1. reaction Ru(PhEt)(chd)* → Ru(cyclo[C(CHCH3)CHCHCHCHCH])(chd)* + H* on Ru(0001) precovered with 7.5 CO per nm², 1.59 nm² cell, PhEt: ethylbenzene, chd: 1,3-cyclohexadiene: RPBE//rev-vdW-DF2 (remark: the barrier may be too high, as the path starts above the reactants' lowest state) energy of the transition state less that on the clean surface, both relative to the gas 1.94 eV
2. reaction Rh(C2H4)2(Cp)* + H* → Rh(C2H4)2* + CpH* on Rh(111) precovered with 12.7 H per nm², 1.57 nm² cell: RPBE//rev-vdW-DF2 (remark: the barrier may be too high, as the path starts above the reactants' lowest state; only an estimate, as no saddle converged; the clean surface's cell may differ in width; the clean surface's value is doubtful) energy of the transition state less that on the clean surface, both relative to the gas 1.79 eV
3. bond scission in Ta(CH3)3Cl2* to give Ta(CH3)2Cl2* and CH3* on Si-terminated TaSi2(10-12) with a pre-existing H adlayer of 13.8 atoms per nm², 1.53 nm² cell: RPBE//rev-vdW-DF2 (remark: the surface itself rearranges; it binds differently on the clean surface) energy of the transition state less that on the clean surface, both relative to the gas 0.54 eV
4. reaction SiCl4* → SiCl3* + Cl* on Si-terminated PtSi(011) (axes b < a < c) precovered with 3.8 CH3 per nm², 1.58 nm² cell: rev-vdW-DF2 (remark: this method missed its lab check on clean surfaces' barriers; the saddle is mainly another motion than the bond's breaking; it binds differently on the clean surface) energy of the transition state less that on the clean surface, both relative to the gas -0.14 eV